Calculated properties

| crystal | system | theory | remark | result |
|---|---|---|---|---|
| gaseous MoH(CO)5 | name: pentacarbonylhydridomolybdenum | binary-encounter-Bethe (BEB) theory on Hartree-Fock orbitals with an ωB97M-V threshold | not checked against measurements; its ionization threshold is unsure; Hartree-Fock's electronic state may differ from DFT's | maximum total ionisation cross section by electron impact 17.6 Å²; electron impact energy at maximum σ<sub>ion</sub> 91 eV |
| gaseous Co(CO)3(NO) | name: tricarbonyl(nitrosyl)cobalt | binary-encounter-Bethe (BEB) theory on Hartree-Fock orbitals with an ωB97M-V threshold | not checked against measurements; its ionization threshold is unsure; Hartree-Fock's electronic state may differ from DFT's; spin-contaminated | maximum total ionisation cross section by electron impact 12.3 Å²; electron impact energy at maximum σ<sub>ion</sub> 108 eV |
| gaseous Zr(NHMe)4 | name: tetrakis(methylamido)zirconium | binary-encounter-Bethe (BEB) theory on Hartree-Fock orbitals with an ωB97M-V threshold | not checked against measurements; Hartree-Fock's electronic state may differ from DFT's | maximum total ionisation cross section by electron impact 25.8 Å²; electron impact energy at maximum σ<sub>ion</sub> 76 eV |
| gaseous SnOBr2 | name: dibromooxotin | binary-encounter-Bethe (BEB) theory on Hartree-Fock orbitals with an ωB97M-V threshold | not checked against measurements | maximum total ionisation cross section by electron impact 12.1 Å²; electron impact energy at maximum σ<sub>ion</sub> 68 eV |
| gaseous TaCl2(OMe) | name: dichloro(methoxo)tantalum | binary-encounter-Bethe (BEB) theory on Hartree-Fock orbitals with an ωB97M-V threshold | not checked against measurements; Hartree-Fock's electronic state may differ from DFT's; spin-contaminated | maximum total ionisation cross section by electron impact 15.2 Å²; electron impact energy at maximum σ<sub>ion</sub> 72 eV |
| gaseous SiMe3(OCH2CF3) | name: trimethyl(2,2,2-trifluoroethoxy)silane | binary-encounter-Bethe (BEB) theory on Hartree-Fock orbitals with an ωB97M-V threshold | not checked against measurements | maximum total ionisation cross section by electron impact 18.6 Å²; electron impact energy at maximum σ<sub>ion</sub> 88 eV |
| gaseous AuH | name: gold monohydride | binary-encounter-Bethe (BEB) theory on Hartree-Fock orbitals with an ωB97M-V threshold | not checked against measurements; Hartree-Fock's electronic state may differ from DFT's | maximum total ionisation cross section by electron impact 6.37 Å²; electron impact energy at maximum σ<sub>ion</sub> 74 eV |
| gaseous TaO(NH2) | name: amidooxotantalum | binary-encounter-Bethe (BEB) theory on Hartree-Fock orbitals with an ωB97M-V threshold | not checked against measurements; Hartree-Fock's electronic state may differ from DFT's; spin-contaminated | maximum total ionisation cross section by electron impact 8.98 Å²; electron impact energy at maximum σ<sub>ion</sub> 72 eV |
| gaseous AlH | name: aluminium monohydride | binary-encounter-Bethe (BEB) theory on Hartree-Fock orbitals with an ωB97M-V threshold | not checked against measurements | maximum total ionisation cross section by electron impact 4.96 Å²; electron impact energy at maximum σ<sub>ion</sub> 42 eV |
| gaseous SOF2 | name: thionyl fluoride | binary-encounter-Bethe (BEB) theory on Hartree-Fock orbitals with an ωB97M-V threshold | not checked against measurements | maximum total ionisation cross section by electron impact 5.48 Å²; electron impact energy at maximum σ<sub>ion</sub> 111 eV |
| gaseous Te(SH) | name: (sulfanyl)tellurium | binary-encounter-Bethe (BEB) theory on Hartree-Fock orbitals with an ωB97M-V threshold | not checked against measurements | maximum total ionisation cross section by electron impact 9.40 Å²; electron impact energy at maximum σ<sub>ion</sub> 54 eV |
| gaseous SiMe2(NHSiMe3) | name: dimethyl(trimethylsilylamido)silicon | binary-encounter-Bethe (BEB) theory on Hartree-Fock orbitals with an ωB97M-V threshold | not checked against measurements | maximum total ionisation cross section by electron impact 23.2 Å²; electron impact energy at maximum σ<sub>ion</sub> 70 eV |
| gaseous BH2(AsH3) | name: (arsine)dihydridoboron | binary-encounter-Bethe (BEB) theory on Hartree-Fock orbitals with an ωB97M-V threshold | not checked against measurements | maximum total ionisation cross section by electron impact 8.27 Å²; electron impact energy at maximum σ<sub>ion</sub> 58 eV |
| gaseous CH2SiH3 | name: silylmethyl radical | binary-encounter-Bethe (BEB) theory on Hartree-Fock orbitals with an ωB97M-V threshold | - | maximum total ionisation cross section by electron impact 6.99 Å² |
| gaseous InFCl2 | name: dichlorofluoroindium | binary-encounter-Bethe (BEB) theory on Hartree-Fock orbitals with an ωB97M-V threshold | not checked against measurements | maximum total ionisation cross section by electron impact 9.99 Å²; electron impact energy at maximum σ<sub>ion</sub> 84 eV |
| gaseous FeOBr | name: bromooxoiron | binary-encounter-Bethe (BEB) theory on Hartree-Fock orbitals with an ωB97M-V threshold | not checked against measurements; its ionization threshold is unsure; Hartree-Fock's electronic state may differ from DFT's | maximum total ionisation cross section by electron impact 7.94 Å²; electron impact energy at maximum σ<sub>ion</sub> 78 eV |